Simulation summary

F₂₂RaRu₂Xe₅ (space group No. 69), 99Ru Mössbauer effect / r2SCAN / Ru Mössbauer isomer shift with respect to ruthenium metal: 0.08 mm/s / Ru quadrupole coupling constant: 0.21 mm/s / V_zz(Ru): 2.77 ×10²¹ V/m² / Ru quadrupolar asymmetry parameter η_Q: 0.03
Ru-1212 (space group No. 127), 99Ru Mössbauer effect / r2SCAN / Ru Mössbauer isomer shift with respect to ruthenium metal: -0.04 mm/s / Ru quadrupole coupling constant: -0.99 mm/s / V_zz(Ru): -12.8 ×10²¹ V/m² / Ru quadrupolar asymmetry parameter η_Q: 0.00
GaNRuSr₂ (space group No. 123), 99Ru Mössbauer effect / r2SCAN / Ru Mössbauer isomer shift with respect to ruthenium metal: -0.09 mm/s / Ru quadrupole coupling constant: -1.41 mm/s / V_zz(Ru): -18.2 ×10²¹ V/m² / Ru quadrupolar asymmetry parameter η_Q: 0.00
Rh₅Ru (space group No. 65), 99Ru Mössbauer effect / r2SCAN / Ru Mössbauer isomer shift with respect to ruthenium metal: -0.07 mm/s / Ru quadrupole coupling constant: 0.03 mm/s / V_zz(Ru): 0.41 ×10²¹ V/m² / Ru quadrupolar asymmetry parameter η_Q: 0.80
Ru3Ge7 (space group Im-3m), 99Ru Mössbauer spectrum / r2SCAN / Ru Mössbauer isomer shift with respect to ruthenium metal: -0.38 mm/s / Ru quadrupole coupling constant: -0.68 mm/s / V_zz(Ru): -8.77 ×10²¹ V/m² / Ru quadrupolar asymmetry parameter η_Q: 0.00
CrMn₂Ru (space group No. 225), 99Ru Mössbauer effect / r2SCAN / Ru Mössbauer isomer shift with respect to ruthenium metal: -0.18 mm/s / Ru quadrupole coupling constant: 0.00 mm/s
O₆PuRuSr₂ (space group No. 14), 99Ru Mössbauer effect / r2SCAN / Ru Mössbauer isomer shift with respect to ruthenium metal: -0.29 mm/s / Ru quadrupole coupling constant: 0.95 mm/s / V_zz(Ru): 12.3 ×10²¹ V/m² / Ru quadrupolar asymmetry parameter η_Q: 0.26
Nb2RuPd (space group P4/mmm), 99Ru Mössbauer spectrum / r2SCAN / Ru Mössbauer isomer shift with respect to ruthenium metal: 0.14 mm/s / Ru quadrupole coupling constant: 0.59 mm/s / V_zz(Ru): 7.64 ×10²¹ V/m² / Ru quadrupolar asymmetry parameter η_Q: 0.00
Ga₄RhRu₂Y (space group No. 166), 99Ru Mössbauer effect / r2SCAN / Ru Mössbauer isomer shift with respect to ruthenium metal: -0.49 mm/s / Ru quadrupole coupling constant: 0.03 mm/s
La3Ni2Ru2P4 (space group P-3m1), 99Ru Mössbauer spectrum / r2SCAN / Ru Mössbauer isomer shift with respect to ruthenium metal: -0.41 mm/s / Ru quadrupole coupling constant: -0.34 mm/s / V_zz(Ru): -4.40 ×10²¹ V/m² / Ru quadrupolar asymmetry parameter η_Q: 0.00
PRu₂W (space group No. 123), 99Ru Mössbauer effect / r2SCAN / Ru Mössbauer isomer shift with respect to ruthenium metal: -0.25 mm/s / Ru quadrupole coupling constant: -0.14 mm/s / V_zz(Ru): -1.76 ×10²¹ V/m² / Ru quadrupolar asymmetry parameter η_Q: 0.00
Pt₂RuSc₃ (space group No. 164), 99Ru Mössbauer effect / r2SCAN / Ru Mössbauer isomer shift with respect to ruthenium metal: -0.14 mm/s / Ru quadrupole coupling constant: 0.00 mm/s / V_zz(Ru): 0.032 ×10²¹ V/m² / Ru quadrupolar asymmetry parameter η_Q: 0.00